Simulation summary

Rb2TaF2Br4 [C2/m], (110) surface, 11.9 Å film by GGA-PBEsol → electronic DOS in a window of about ±0.2 eV centered on the Fermi energy 0.500 states/eV per atom
ErCuGe [P63mc] by r²SCAN → electronic DOS in a window of about ±0.2 eV centered on the Fermi energy 1.866 states/eV per atom, spin polarisation in the vicinity of the Fermi level -92.72 %, largest atomic spin magnetic moment 2.823 μ_B
Pt5PdCu4 [P4/mmm], (110) face, 5.8 Å film by r²SCAN (remark: doubtful) → electronic DOS in a window of about ±0.2 eV centered on the Fermi energy 1.191 states/eV per atom
BaLaAu4 [P6/mmm] by SOGGA → electronic DOS in a window of about ±0.2 eV centered on the Fermi energy 0.595 states/eV per atom
Zr4FeAg [P4/mcc], (101) surface, 8.4 Å film by TASK → electronic DOS in a window of about ±0.2 eV centered on the Fermi energy 0.889 states/eV per atom
BaCuSi [P213], (001) face, 9.8 Å film by HSE06 → electronic DOS in a window of about ±0.2 eV centered on the Fermi energy 0.466 states/eV per atom
LaCuCoP2 [I-4m2], (100) face, 5.9 Å film by HSE06 → electronic DOS in a window of about ±0.2 eV centered on the Fermi energy 0.265 states/eV per atom, spin polarisation in the vicinity of the Fermi level 10.43 %, largest atomic spin magnetic moment 1.741 μ_B
V7Ge [I4/mmm] by r²SCAN → electronic DOS in a window of about ±0.2 eV centered on the Fermi energy 1.281 states/eV per atom